Compound & Theory & Remark & Result \\
\hline
CoCr on amorphous ZrO2 & r²SCAN & a learned potential made the glass; this method failed a lab check: effective work function on HfO₂ & effective work function 4.20 eV \\
Pt3Ta/a-HfO2 stack & r²SCAN & a learned potential made the glass; this method failed a lab check: effective work function on HfO₂ & effective work function 4.53 eV \\
TcW/a-Al2O3 stack & r²SCAN & a learned potential made the glass; this method failed a lab check: effective work function on HfO₂ & effective work function 4.11 eV \\
Ga3Ti/a-SiO2 stack & r²SCAN & a learned potential made the glass & effective work function 4.26 eV; work function of the parted electrode 4.36 eV; unrelaxed work of separation 0.098 J/m² \\
SbY on amorphous Al2O3 & r²SCAN & a learned potential made the glass; this method failed a lab check: effective work function on HfO₂ & effective work function 3.48 eV \\
CrRh/a-Al2O3 stack & r²SCAN & a learned potential made the glass; this method failed a lab check: effective work function on HfO₂ & effective work function 4.42 eV \\
Be3Y/a-SiO2 stack & r²SCAN & a learned potential made the glass & effective work function 3.18 eV; work function of the parted electrode 2.82 eV; unrelaxed work of separation 2.65 J/m² \\
In/a-HfO2 stack & r²SCAN & a learned potential made the glass; this method failed a lab check: effective work function on HfO₂ & effective work function 4.03 eV \\
Al3Ir/a-SiO2 stack & r²SCAN & a learned potential made the glass & effective work function 3.89 eV; work function of the parted electrode 4.11 eV; unrelaxed work of separation 0.915 J/m² \\
AlMg/a-HfO2 stack & r²SCAN & a learned potential made the glass; this method failed a lab check: effective work function on HfO₂ & effective work function 3.43 eV \\
AuY/a-HfO2 stack & r²SCAN & a learned potential made the glass; this method failed a lab check: effective work function on HfO₂ & effective work function 3.48 eV \\
Pt3Sn/a-HfO2 stack & r²SCAN & a learned potential made the glass; this method failed a lab check: effective work function on HfO₂ & effective work function 4.75 eV \\
InTi/a-ZrO2 stack & r²SCAN & a learned potential made the glass; this method failed a lab check: effective work function on HfO₂ & effective work function 3.75 eV \\
Al3Mo on amorphous SiO2 & r²SCAN & a learned potential made the glass & effective work function 3.94 eV; work function of the parted electrode 4.21 eV; unrelaxed work of separation 0.557 J/m² \\
PtRh/a-SiO2 stack & r²SCAN & a learned potential made the glass & effective work function 4.92 eV; work function of the parted electrode 5.12 eV; unrelaxed work of separation 0.406 J/m² \\
Ag3Hf on amorphous ZrO2 & r²SCAN & a learned potential made the glass; this method failed a lab check: effective work function on HfO₂ & effective work function 3.79 eV \\